Computed values

| crystal | symmetry | functional | electrons per atom (filled shells, Mo 4d) | band centre from the valence band top (filled shells, Mo 4d) [eV] | electrons per atom (filled shells, As 4s) | band centre from the valence band top (filled shells, As 4s) [eV] | electrons per atom (filled shells, As 4p) | band centre from the valence band top (filled shells, As 4p) [eV] |
|---|---|---|---|---|---|---|---|---|
| monoclinic LiMoO2(AsO4) | P21 | DFT (r2SCAN) | 3.4 | -4.07 | 0.5 | -8.71 | 1.1 | -4.84 |